DFT results

crystal & space group & system & method & remark & result \\
\hline
silicon-I & - & F–Au defect pair (F(i)–Au(Si)), charge 0, C1 symmetry, local vibrational mode: the only one found about its light atoms, mainly a stretch of Si-F & HSE06 at r²SCAN's lattice & the ground state's spin is unsure; further local modes may be missing & vibrational wavenumber in the harmonic approximation using a cell with 64 sites and a single k point 828 1/cm \\
hydroxylated α-cristobalite SiO2(101) (single silanols, 4.9 OH/nm²) & - & gain peak (mostly the antisymmetric C-H stretch of CH3 bonded to N) in the infrared difference spectrum (after less before, reacting groups only, field normal to the surface, 20 cm-1 line width) of the step O-H* + Hf(NEtMe)4 → O-Hf(NEtMe)3* + HNEtMe, 1.6 nm² cell & r²SCAN+rVV10 & such values missed their lab check in r2SCAN+rVV10; the product may have lower forms & harmonic frequency ω 2965 1/cm \\
beta-silicon nitride & P6_3/m & O–C defect pair (ON–CSi), charge -2, C1 symmetry, local vibrational mode: the highest of 2 found about its light atoms, an asymmetric Si-O-Si stretch & r²SCAN & may lie within the host's longitudinal optical band & harmonic frequency ω 1169 1/cm \\
hydroxylated (001) face of monoclinic-phase HfO2 with bridge-bonded OH at an areal density of 7.6 nm⁻² & - & band of the O-H stretch of hydrogen-bonded OH bonded to two Hf (the higher in wavenumber of 2 such; one mode per cell) at the reacting site after the step O-H* + HfCl4 → O-HfCl3* + HCl, 1.1 nm² cell & GGA-PBEsol & such values missed their lab check in r2SCAN+rVV10; the product may have lower forms & harmonic frequency ω 3323 1/cm \\
bilayer-stepped, H-terminated 4H-SiC(000-1) & - & band of the Si-H stretch of SiH bonded to three C (one mode per cell) at the reacting site before the step SiH2(g) + H* → SiH3* (at a surface Si atom at a step's edge; with very narrow terraces), 2.6 nm² cell & r²SCAN+rVV10 & - & harmonic frequency ω 2132 1/cm; Morse estimate of the anharmonic vibrational wave number 2052 1/cm; harmonic wavenumber ν̃ of the deuterated analogue (D instead of H) 1533 1/cm \\